Computed values

When O1 Sc2 Zn1 (R3m, No. 160) is calculated with HSE06, the electronic density of states near the Fermi level (within about 0.2 eV) is 0.565 states/eV per atom and the ⟨v_F⟩ is 3.362 10⁵ m/s.

We ran rVV10 on ZrPtSe2Te2 (P3m1) (+1.5% uniaxial strain along [11-20], other dimensions held) and found that its electronic density of states near the Fermi level (within about 0.2 eV) is 0.234 states/eV per atom, its E(ε) − E(0) is 1.874 meV/atom and its applied uniaxial stress (σ > 0 for tension) is 1.530 GPa.

We ran HSE06 on Al2 Ga3 Lu1 (P-3m1, No. 164) and found that its electronic density of states near the Fermi level (within about 0.2 eV) is 0.188 states/eV per atom.

When Cu1 Ir1 Ti1 (I4mm, No. 107) (using the TiNiCu cell parameters) is calculated with r2SCAN, the electronic density of states near the Fermi level (within about 0.2 eV) is 0.236 states/eV per atom, the ⟨v_F⟩ is 3.190 10⁵ m/s, the unscreened plasma energy averaged over polarisation directions is 2.466 eV, the ab-plane unscreened plasma frequency is 2.731 eV, the Drude plasma energy ħω_p along the c axis is 1.824 eV and the directionally averaged resistivity–mean free path product is 38.39 10⁻¹⁶ Ω m².

When Al1 Ca1 Ga2 Zn1 (I-4m2, No. 119) (+1.5% (001) biaxial strain) is calculated with HISS, the electronic density of states near the Fermi level (within about 0.2 eV) is 0.174 states/eV per atom, the E(ε) − E(0) is 4.107 meV/atom and the mean in-plane stress (negative in compression) is 2.149 GPa.

We ran vdW-DF-cx on Al5 Cu1 (Pmmm, No. 47) (using the AgAl5 cell parameters) and found that its electronic density of states near the Fermi level (within about 0.2 eV) is 0.354 states/eV per atom.

We ran SCAN on Cu1 Sn1 Zr1 (P63mc, No. 186) and found that its electronic density of states near the Fermi level (within about 0.2 eV) is 0.337 states/eV per atom.

We ran r2SCAN on TiRu2 (P-6m2) (on the lattice of MoRu2) and found that its electronic density of states near the Fermi level (within about 0.2 eV) is 1.065 states/eV per atom, its unscreened plasma energy averaged over polarisation directions is 4.890 eV, its ab-plane unscreened plasma frequency is 5.540 eV, its Drude plasma energy ħω_p along the c axis is 3.219 eV, its directionally averaged resistivity–mean free path product is 8.166 10⁻¹⁶ Ω m² and its ab-plane ρ × λ is 7.137 10⁻¹⁶ Ω m².

We ran PBEsol on Pt1 Ta1 (Cmcm, No. 63) and found that its electronic density of states near the Fermi level (within about 0.2 eV) is 0.913 states/eV per atom, its ⟨v_F⟩ is 3.310 10⁵ m/s, its G_VRH is 61.10 GPa, its polycrystalline Young's modulus (Hill) is 169.9 GPa, its unscreened plasma energy averaged over polarisation directions is 4.779 eV and its directionally averaged resistivity–mean free path product is 8.828 10⁻¹⁶ Ω m².

When C1 Ge1 Si1 Sn1 (P3m1, No. 156) (at 15 gigapascals) is calculated with MS2, the electronic density of states near the Fermi level (within about 0.2 eV) is 0.024 states/eV per atom.

When C3 W2 Zr2 (Imm2, No. 44) is calculated with r2SCAN, the electronic density of states near the Fermi level (within about 0.2 eV) is 0.424 states/eV per atom.

When Ag1 Cu1 O2 (C2/m, No. 12) is calculated with rSCAN, the electronic density of states near the Fermi level (within about 0.2 eV) is 0.291 states/eV per atom and the ⟨v_F⟩ is 2.058 10⁵ m/s.

We ran HSEsol on SrCuIn3 (I4mm) (on the lattice of LaCuIn3) and found that its electronic density of states near the Fermi level (within about 0.2 eV) is 0.332 states/eV per atom.

When Cu1 Nb3 (Cmmm, No. 65) is calculated with r2SCAN, the electronic density of states near the Fermi level (within about 0.2 eV) is 0.789 states/eV per atom, the ⟨v_F⟩ is 4.359 10⁵ m/s, the unscreened plasma energy averaged over polarisation directions is 5.846 eV and the directionally averaged resistivity–mean free path product is 8.574 10⁻¹⁶ Ω m².

When B1 Cr1 (Cmcm, No. 63) is calculated with r2SCAN, the electronic density of states near the Fermi level (within about 0.2 eV) is 0.605 states/eV per atom and the ⟨v_F⟩ is 3.622 10⁵ m/s.

When Ag1 Ba2 Cu1 Sb2 (P-6m2, No. 187) (using the Ba2AgCuAs2 cell parameters) is calculated with MS2, the electronic density of states near the Fermi level (within about 0.2 eV) is 0.165 states/eV per atom.